Computed values

Crystal & System & Theory & Remark & Mean effective coordination number of Ca & Mean bond length of Ca [Å] & Mean Bader charge of Ca [e] & Shortest distance from Ca to O vacancy [Å] & Mean change in the bond vectors far from the dopants [Å] \\
\hline
slab model of the monoclinic HfO$_{2}$ ($\bar{1}$11) surface (P21/c, free-standing, 6 cation layers) & adsorbate-free, 1 Ca substituted for Hf and 1 O removed per 44 Å² cell, Ca at surface cation sites & r2SCAN+rVV10 & not checked against measurements & 4.9 & 2.305 & 1.61 & 2.06 & 0.01 \\